## TlAu2PO4 (I-42m, no. 121)
HSE06 hybrid DFT results
theoretical band-gap energy: 1.84 eV

## HfZrAl4 (F-43m)
HSE06 hybrid DFT results
D(E) averaged from about 0.2 eV below to about 0.2 eV above EF: 0.123 states/eV per atom

## Na2SrMnP2O8 (P-3m1, no. 164), at the lattice parameters of Na2BaMnP2O8
HLE16 results
remark: doubtful
direction-averaged hole mass mh (harmonic mean): 2.372 mₑ

## RbNaRhF6 (P312)
HSE06 hybrid DFT results
volume per atom: 18.6 Å3/atom

## InB3N4 (Amm2)
B1WC results
theoretical band-gap energy: 1.89 eV

## beta-Y2NCl3, uniaxial [010] strain of +2.4%, laterally clamped
DFT (PBEsol) results
conduction-band effective mass: 1.41 mₑ

## Ru2Ge (P-62m, no. 189)
HSE06 hybrid DFT results
D(E) averaged from about 0.2 eV below to about 0.2 eV above EF: 0.289 states/eV per atom
Hill shear modulus: 106.6 GPa
VRH-averaged elastic modulus E: 281.1 GPa
elastic tensor component C11: 387.5 GPa
elastic tensor component C12: 244.1 GPa
elastic tensor component C13: 171.3 GPa

## BrF5 (Cmc21, no. 36)
rev-vdW-DF2 results
theoretical band-gap energy: 3.09 eV